Calculations on the (10$\bar{1}$0) surface plane of SrPd$_2$In (P6$_3$/mmc, no. 194) (11.9 Å slab) with LDA yield an electron work function of 3.8 eV.

With r²SCAN, we obtain for the (100) surface plane of HfPt$_2$Si$_2$ (I4/mmm, no. 139) (3.9 Å slab) an electron work function of 4.7 eV.